First-principles data

Q: What does r²SCAN give for DyPdPb [P-62m]?
A: The bulk modulus B is 94 GPa.

Q: What does r²SCAN give for Cu2MgBa2 [Immm, orthorhombic]?
A: The V/N is 30 A^3/atom.